Calculated properties

| Crystal | Case | Functional | Remark | Result |
|---|---|---|---|---|
| isolated Ge⁰–La⁰ atom pair | lowest electronic state found, relative to the separated-atom limit | scalar-relativistic Hartree-Fock | not checked against measurements | potential energy of interaction with the atoms 2.2 Å apart 1.034 eV; potential energy of interaction with the atoms 2.4 Å apart -0.346 eV |
| Si(111) capped by a monolayer of H, one on each topmost Si | etch step (*Si)SiCl3 + Cl2(g) → *SiCl + SiCl4(g) (Cl2 breaking the last Si-Si back bond), 1.15 nm² slab cell | HSE06-D3(BJ)//r²SCAN+rVV10 with a CCSD(T) cluster correction | r2SCAN+rVV10 missed its lab check on barriers; a lower path may exist | activation barrier relative to the adsorbed state 1.61 eV; TS energy relative to separated reactants 1.33 eV; backward barrier from the adsorbed product state 4.73 eV; effective barrier including desorption, defined as the largest rise from any state to a later state 1.61 eV |